At the DFT-PBEsol level, S_Mn⁰ (6-fold site) in Y3Mn3S8 (R-3m) (28-atom cell) (remark: not the ground state) shows a near-Fermi-level density of states (DOS, window half-width ≈ 0.4 eV) of 0.224 states/eV per atom, a spin polarization near EF of -16.78 %, a total spin magnetic moment of the cell of 24.29 μB and a largest local spin magnetic moment μ_spin of 4.122 μB.

According to MGGAC, Hf12ZrAl3 (P4/mmm) has a near-Fermi-level density of states (DOS, window half-width ≈ 0.4 eV) of 0.926 states/eV per atom.

According to DFT-PBEsol, V_Ir⁰ (13-fold site) in Ir3Ge (I4/mcm) (32-atom cell) has a near-Fermi-level density of states (DOS, window half-width ≈ 0.4 eV) of 0.715 states/eV per atom.

According to DFT (r2SCAN), P_Bi in Ba5Sn2Bi (Fmmm) (1 in 4) has a near-Fermi-level density of states (DOS, window half-width ≈ 0.4 eV) of 0.469 states/eV per atom.

At the rev-vdW-DF2 level, Y9CuPd23Au3 (Cm) shows a near-Fermi-level density of states (DOS, window half-width ≈ 0.4 eV) of 0.474 states/eV per atom.

According to DFT-PBEsol, V_Zr⁰ in ZrRhAs (P31m) (27-atom cell) (remark: doubtful: the average over energy may be far from the value at the Fermi level itself, and can even change the other way) has a near-Fermi-level density of states (DOS, window half-width ≈ 0.4 eV) of 0.630 states/eV per atom.

At the vdW-DF-cx level, Ni9Al3C (P4/mmm) shows a near-Fermi-level density of states (DOS, window half-width ≈ 0.4 eV) of 0.607 states/eV per atom.

According to optB88-vdW, v_Ir⁰ in V6IrAl (Pm-3) (32-atom cell) has a near-Fermi-level density of states (DOS, window half-width ≈ 0.4 eV) of 1.121 states/eV per atom.

According to optPBE-vdW, L12 TiAl3 has a near-Fermi-level density of states (DOS, window half-width ≈ 0.4 eV) of 0.563 states/eV per atom.

At the r2SCAN+SOC level, Sc_Nb in NbVGe2Sb2 (P4mm) (1 in 4) shows a near-Fermi-level density of states (DOS, window half-width ≈ 0.4 eV) of 0.342 states/eV per atom.

According to WC, a neutral Ge vacancy (next to 3 Au and 1 Ge) in Ba4Au5Ge3 (Cm) (36-atom cell) has a near-Fermi-level density of states (DOS, window half-width ≈ 0.4 eV) of 0.404 states/eV per atom.

At the hybrid DFT (HSE06) level, Cu_Ta⁰ in TaCu2Zn3 (P4/mmm) (24-atom cell) shows a near-Fermi-level density of states (DOS, window half-width ≈ 0.4 eV) of 0.287 states/eV per atom.

At the hybrid DFT (HSE06) level, C_i⁰ in Y3Co2Al9 (Immm) (28-atom cell) shows a near-Fermi-level density of states (DOS, window half-width ≈ 0.4 eV) of 0.261 states/eV per atom.

At the DFT-PBEsol level, a neutral Ge-on-Sn antisite (next to 1 Ge and 3 Sn) in Sn3GeSi2 (Cm) (36-atom cell) shows a near-Fermi-level density of states (DOS, window half-width ≈ 0.4 eV) of 0.091 states/eV per atom.

According to r2SCAN+SOC, Cu6SnO8 (Fm-3m) has a near-Fermi-level density of states (DOS, window half-width ≈ 0.4 eV) of 0.431 states/eV per atom.

At the HSE06+D3(BJ) level, P_Se (site 1 of 7) in W3ReSe7Te (Pm) (7.14% P) shows a near-Fermi-level density of states (DOS, window half-width ≈ 0.4 eV) of 0.125 states/eV per atom.

According to BLYP, Ge_Al in V3Al (Pm-3n) (12.5% Ge) has a near-Fermi-level density of states (DOS, window half-width ≈ 0.4 eV) of 1.488 states/eV per atom.

At the N12 level, W_Ta (site 3 of 3) in Ta5CN4 (P-6m2) (5% W) shows a near-Fermi-level density of states (DOS, window half-width ≈ 0.4 eV) of 0.229 states/eV per atom.

According to DFT-PBEsol, Nb2W2Ge3Si5 (Pmm2) has a near-Fermi-level density of states (DOS, window half-width ≈ 0.4 eV) of 0.274 states/eV per atom.

At the DFT (r2SCAN) level, a neutral F vacancy (site 3 of 6) in AuSb2F12 (P-1) (30-atom cell) (remark: doubtful: a missing or small moment may come from starting with too little spin, or none) shows a near-Fermi-level density of states (DOS, window half-width ≈ 0.4 eV) of 0.192 states/eV per atom.

At the hybrid DFT (HSE06) level, ordered Mg0.5Cd0.5Te (C2/m) (remark: doubtful: the average over energy may be far from the value at the Fermi level itself, and can even change the other way) shows a near-Fermi-level density of states (DOS, window half-width ≈ 0.4 eV) of 0.181 states/eV per atom.

At the r2SCAN+rVV10 level, Rh_Ru in WMoRu3Co3 (P-6m2) (1 in 9) shows a near-Fermi-level density of states (DOS, window half-width ≈ 0.4 eV) of 0.775 states/eV per atom.

At the r2SCAN+SOC level, CaPd6Sn6 (C2/m) shows a near-Fermi-level density of states (DOS, window half-width ≈ 0.4 eV) of 0.398 states/eV per atom.

According to DFT-PBEsol, Rh2CoAl4 (P4/mmm) has a near-Fermi-level density of states (DOS, window half-width ≈ 0.4 eV) of 0.464 states/eV per atom.

According to BEEF-vdW, Zr2GaC (R3m) has a near-Fermi-level density of states (DOS, window half-width ≈ 0.4 eV) of 0.447 states/eV per atom.

At the r2SCAN-L level, neutral vanadium on the silicon site (6-fold site) in TaVSi (P-62m) (27-atom cell) shows a near-Fermi-level density of states (DOS, window half-width ≈ 0.4 eV) of 0.679 states/eV per atom, a spin polarization near EF of -5.66 %, a total spin magnetic moment of the cell of 6.697 μB and a largest local spin magnetic moment μ_spin of 0.937 μB.

At the DFT (LDA) level, H_i⁰ in PdAu12Ag3 (P4/mmm) (32-atom cell) shows a near-Fermi-level density of states (DOS, window half-width ≈ 0.4 eV) of 0.303 states/eV per atom.

According to BLYP, a neutral Sr vacancy in SrTa3O6 (R3m) (50-atom cell) has a near-Fermi-level density of states (DOS, window half-width ≈ 0.4 eV) of 0.416 states/eV per atom.

According to DFT (r2SCAN), V_Sb⁰ (next to 2 Pd) in Ca2Pd3Sb4 (I4/mmm) (36-atom cell) has a near-Fermi-level density of states (DOS, window half-width ≈ 0.4 eV) of 0.397 states/eV per atom.

At the v2-sregTM level, Ti4C2AsSe (P-6m2) shows a near-Fermi-level density of states (DOS, window half-width ≈ 0.4 eV) of 0.466 states/eV per atom.

At the DFT (r2SCAN) level, a neutral La interstitial in La2BiTe (I41/amd) (32-atom cell) shows a near-Fermi-level density of states (DOS, window half-width ≈ 0.4 eV) of 0.583 states/eV per atom.

At the BEEF-vdW level, Ir_i⁰ in Y8IrZn2 (P-1) (33-atom cell) shows a near-Fermi-level density of states (DOS, window half-width ≈ 0.4 eV) of 0.911 states/eV per atom.